First-principles data

gaseous FeS2, name: iron disulfide
functional: CCSD(T)//ωB97X-D3(BJ)
remark: not checked against measurements
vertical detachment energy of the anion: 3.74 eV

the gas-phase dissociative electron attachment e⁻ + CF2I2 → CF2I⁻ + I
functional: PBE0-D3(BJ)//ωB97X-D3(BJ)
remark: not checked against measurements
thermochemical threshold at 0 K: -0.31 eV

acidic hydrolysis of the Si-Si bond of Si(SiH3)(OH)2-SiH3 (Si cluster model) by H3O⁺(aq), direct reaction in 1 M etchant without forming an adduct, 3 extra explicit solvent waters
functional: ωB97M-V/SMD//B3LYP-D4
remark: this method missed its lab check; probably too high, as the hydronium must stay beside the bond
Gibbs free energy of the reactant complex relative to the separated reactants at 25 °C: 31.6 kJ mol⁻¹
Gibbs free energy of the transition state (Si–O formation, Si–Si cleavage and 3 H transfers) relative to the separated reactants at 25 °C: 136.0 kJ mol⁻¹
product-complex free energy at 25 °C, referenced to the free reactants: -69.6 kJ mol⁻¹

adsorbate-free W(110), surface W atom (bonded to 10 W, and to Cl and B of the adsorbate; 0.1 Å above the adsorbate-free surface's top heavy atom; one of 3 alike) beside intact adsorbed BCl3, surface coverage 0.88 nm⁻²
functional: RPBE ΔSCF on r2SCAN+rVV10 geometries
remark: its lab check passed, but had no case like this; at best metastable, as a reacted form is lower
W 4f7/2 core-electron binding energy (CEBE) from E_F on a scale anchored to one measured line: 31.37 eV
W 4f7/2 core-level shift with respect to the substrate line: -0.02 eV

polar orthorhombic (Pca21) HfO2 with Ca on 3.12% of the cation sites and compensating vacancies on 1.56% of the O sites, (111) film at 0% biaxial strain, one quasi-random Hf31CaO63 cell, uniform polarization reversal with the polar and spacer layers swapping roles
functional: r²SCAN
remark: not checked against measurements; another path to the same state is lower
ferroelectric switching barrier: 69.2 meV per formula unit

InAl7N8 (Cm), interstitial C, an ordered alloy
functional: r2SCAN with HSE06 band edges
remark: a lower state may be missing; an unsure finite-size correction; the host's gap may be too narrow
trap level E_t − E_v (+4/+2): 0.61 eV
trap depth E_c − E_t (+4/+2): 3.92 eV

clean platinum (111) surface, reaction Hf(NMe2)4 → Hf(NMe2)3* + NMe2* (Hf(NMe2)4 = tetrakis(dimethylamido)hafnium), 1.07 nm² supercell, gas pressure 10 Pa
functional: transition-state theory on optB88-vdW//r2SCAN+rVV10
remark: r2SCAN+rVV10 missed its lab check on sticking probabilities; a higher saddle may lie on the way; crowded by its periodic images; its electronic state is in doubt; the product can fall back, so it assumes a further step that takes 1 s; with estimated vibrations
log10 of the site-normalized net reaction rate in s⁻¹ at 150 °C, with competing channels neglected: -4.2
log10 of the site-normalized net reaction rate in s⁻¹ at 250 °C, with competing channels neglected: -3.1
log10 of the site-normalized net reaction rate in s⁻¹ at 350 °C, with competing channels neglected: -2.3
log10 of the site-normalized net reaction rate in s⁻¹ at 450 °C, with competing channels neglected: -1.8

ZnO, Mg incorporated on the Zn sublattice
functional: DD-RSH-CAM
remark: a charge may not be stable; a further charge may be stable
maximum stable charge state, q_max: 2 e
lowest stable charge state q: 0.00 e

gaseous TeBr, name: tellurium monobromide
functional: PBE0-D3(BJ)//ωB97X-D3(BJ)
remark: not checked against measurements
vertical ionisation energy (VIE): 8.68 eV
adiabatic ionization energy: 8.65 eV
EA (vertical): 2.15 eV
adiabatic electron affinity: 2.28 eV
vertical detachment energy of the anion: 2.32 eV

Mo self-diffusion along the metastable form of the coincidence interface of Mo(110) with two sheets of graphene, matched at 16:22 surface cells, rotated by 6.2°, graphene strained by -0.1% and -2.6%
functional: rev-vdW-DF2
remark: the same calculation in r2SCAN missed its lab check; an idealized interface; the clean interface may be only metastable
E_a along [-111], with any defect formation energy included: 2.16 eV
E_a along [1-12], with any defect formation energy included: 2.16 eV
change in diffusion activation energy from bulk to boundary (direction of lowest activation energy): -1.89 eV

gaseous Ge(O)H, name: hydridooxogermanium
functional: ωB97M-V without VV10//ωB97X-D3(BJ)
remark: not checked against measurements
orientationally averaged static electronic polarizability: 5.62 Å3

a-In–Ga–Zn–O with cation ratio In:Ga:Zn = 2:1:1, Zn atom (bonded to 4 O; 3.99 Å from the defect) at interstitial H (charge -1; as a hydroxyl; nearest metals In at 2.6 Å, Zn at 2.6 Å, In at 2.6 Å, In at 2.6 Å and Zn at 2.7 Å)
functional: r²SCAN
remark: such values missed their lab check; a learned potential made the glass; it may ionize in a larger cell; metals trap two of the electrons, and in HSE06 such forms are almost never as stable as charge +1
⁶⁷Zn quadrupole coupling constant (C_Q): 25.4 MHz
EFG asymmetry parameter η: 0.43

BI3 adsorbed on Mo(110)
functional: r2SCAN+rVV10//rev-vdW-DF2
remark: the same calculation in rev-vdW-DF2 missed its lab check on binding energies; some starts fell apart, so it may be short-lived
harmonic ΔG_ads at 200 °C, 10 Pa: -0.42 eV
harmonic ΔG_ads at 300 °C, 10 Pa: -0.16 eV
harmonic ΔG_ads at 400 °C, 10 Pa: 0.09 eV

amorphous gallium zinc oxide with an atomic Ga:Zn ratio of 2:1, Zn atom (neighbours O at 1.89, 1.96 and 2.19 Å; nearest metal Ga at 2.52 Å; 4.31 Å from the defect) with the most spin in its sphere at an O vacancy holding one H (charge 0; as H on metal; the missing O was bonded to 3 Ga; nearest metals Ga at 1.5 Å, Ga at 2.0 Å, Ga at 2.7 Å, Zn at 2.8 Å and Zn at 3.4 Å)
functional: r²SCAN
remark: not checked against measurements; a learned potential made the glass; the isotropic part lacks core polarization; this form is never the stable one in HSE06
⁶⁷Zn Fermi contact coupling constant: 531 MHz
⁶⁷Zn hyperfine principal value (smallest in magnitude): 518 MHz
⁶⁷Zn hyperfine coupling A_yy (intermediate-magnitude principal value): 520 MHz
largest-magnitude ⁶⁷Zn A-tensor principal component: 554 MHz

the gas-phase dissociative electron attachment e⁻ + TiF2(NH2) → TiF(NH2) + F⁻
functional: PBE0-D3(BJ)//ωB97X-D3(BJ)
remark: not checked against measurements
thermochemical threshold at 0 K: 3.15 eV

gaseous SF5, name: sulfur pentafluoride
functional: ωB97X-D3(BJ)
shortest S–F bond length (central atom to ligand): 1.549 Å
max. central atom-ligand distance d(S-F): 1.608 Å
min ∠F-S-F: 90 degrees
maximum F-S-F angle: 177 degrees